Compound; Symmetry; System; Theory; Remark; Surface energy γ [J/m²]
SrPtAs; #194; (11-20) facet, 8.6-Å-thick slab; LDA; doubtful: it includes the strain energy of another functional's geometry; 1.1